| crystal | symmetry | method | remark | average electron effective mass [m0] |
|---|---|---|---|---|
| ZnTiO3 | Cmc21 | OFR2 | doubtful | 2.06 |
| AlRbSe2 | No. 140 | optB88-vdW | - | 0.22 |
| CuLi2PS4 | No. 82 | LDA | doubtful | 0.99 |
| Pb3Pt4Ti4Si | No. 38 | r2SCAN | doubtful | 1.26 |